Compound & Space group & Case & Theory & μ(Mn) [μ_B] \\
\hline
copper & Fm-3m & solute element Mn at the (111)-oriented free surface, unreconstructed stepped (332) surface, 11.7 Å wide terraces, close-packed B steps with triangular microfacets, one first-layer Cu at the step bottom replaced by Mn every 7.6 Å along the step & RPBE on rescaled PBEsol geometries & 3.8 \\